DFT results

a free-standing (100) film of 6 cation layers cut from antipolar orthorhombic (Pbca) HfO2, indexed on a 10.0 × 5.2 × 5.0 Å cell, with 1 NH3 taken up on each face per 26 Å² cell / r2SCAN+rVV10 (remark: not checked against measurements) / CN_eff (cation layer 1 from the surface, two-face average): 6.1 / CN_eff (cation layer 2 from the surface, two-face average): 6.8 / CN_eff (cation layer 3 from the surface, two-face average): 6.9
substrate-free Hf0.5Zr0.5O2 film with a thickness of 8 cation layers, cut parallel to the (011) plane of the polar Pca21 crystal, polar axis c, Hf and Zr in alternate planes, bare, faces named by its polarization as cut / r2SCAN+rVV10 (remark: not checked against measurements; the film left that phase as it relaxed, and what it became depends on the search) / cation layer 1 effective coordination number (layers numbered from the +P face): 5.6 / cation layer 2 effective coordination number (layers numbered from the +P face): 6.5 / cation layer 3 effective coordination number (layers numbered from the +P face): 6.3 / cation layer 4 effective coordination number (layers numbered from the +P face): 6.4 / cation layer 5 effective coordination number (layers numbered from the +P face): 6.4 / cation layer 6 effective coordination number (layers numbered from the +P face): 6.3